{"compound": "reaction MoH2Cp2* → MoHCp2* + H* on Mo(321) precovered with 10.8 NH per nm²", "system": "1.67 nm² cell", "method": "harmonic transition-state theory on optB88-vdW//rev-vdW-DF2", "remark": "the same calculation in rev-vdW-DF2 missed its lab check on clean surfaces' barriers; no saddle, as the path falls straight to the products; may be too fast, as any rise to the separated fragments isn't counted", "log10 of the reaction probability per collision from the gas (300 °C, if the layer doesn't block it)": -4.5}
{"compound": "reaction Ru(CH3)Cp(CO)2* → Ru(CH3)(CO)2* + (Cp)* on Ru(0001) precovered with 1.9 (Cp) per nm²", "system": "1.59 nm² cell", "method": "harmonic transition-state theory on RPBE//rev-vdW-DF2", "remark": "only an estimate, as no saddle converged; may be too fast, as any rise to the separated fragments isn't counted", "log10 of the reaction probability per collision from the gas (300 °C, if the layer doesn't block it)": -16.4}